{"compound": "Nb impurity at the Σ7 (21-30)[0001] symmetric tilt grain boundary in hexagonal close-packed Ru", "system": "0.61 nm² per solute atom", "method": "r2SCAN", "remark": "not checked against measurements; the host has moments that may be an artifact", "free-surface segregation energy from a substitutional site in bulk Ru (negative if bound) (solute left where the cleavage finds it) [eV]": -0.60}